DFT results

According to r2SCAN, a Ga atom (bonded to 4 O at 1.82 to 1.91 Å) in InGaZnO4 in the amorphous phase (quenched sample no. 1, free of defects) (remark: such values missed their lab check; a learned potential made the glass) has a quadrupole coupling C_Q of ⁷¹Ga of 18.8 MHz and a field-gradient asymmetry η of 0.47.